DFT results

When an In-for-Zn substitution in MgZnO₂ (Pmc2₁) (atomically ordered alloy) is calculated with DFT (r2SCAN), the net atomic charge of In from Bader analysis, defect charge state +1 is 1.83 e.
We ran RPBE at r²SCAN's lattice on C on Al's site next to Cl on O's site in α-Al2O3 (R-3c) (charge 0, C1 symmetry, local vibrational mode: the highest of 2) (remark: its lab check passed, but had no case like this) and found that its harmonic frequency ω is 1046 cm^-1.
When CdTe (F-43m) (sheared along [1-10] on (110), cell otherwise free to relax) is calculated with DFT-PBEsol (remark: the same calculation in r2SCAN missed its lab check; in r2SCAN an instability sets in before the peak), the theoretical shear strength at the first true-stress peak is 2.62 GPa.
When interstitial Si near the interface of SiO2 on Si(001) (model 3) (2.3 Å into the amorphous SiO2 from interface 1, bonded to 2 O + 2 Si at charge +2, bonded to 3 Si at charge -2, Fermi level at the VBM of Si, against Si) is calculated with hybrid DFT (HSE06) (remark: one site in one model; includes a wider rearrangement of the stack; the defect moves or rebonds away from this site; its depth differs with its charge; not checked against measurements), the formation energy (q = +2) is 1.74 eV and the formation energy (q = +1) is 1.87 eV.